tetragonal RbTlMgF₄ (I4mm, No. 107) by HSE06 -> computed band gap 5.35 eV